r2SCAN+rVV10 run on orthorhombic AlGaN2 (010) deposited on tetragonal WSi2 (001) (remark: this method missed its lab check) finished: film material's bulk static relative permittivity normal to the interface = 8.62, bulk electronic dielectric constant of the film material normal to the interface = 4.74
r2SCAN+rVV10 run on Fm-3m MgO(100) on Fm-3m TaN(100), which rearranged (remark: this method missed its lab check) finished: film material's bulk static relative permittivity normal to the interface = 9.38, bulk electronic dielectric constant of the film material normal to the interface = 3.01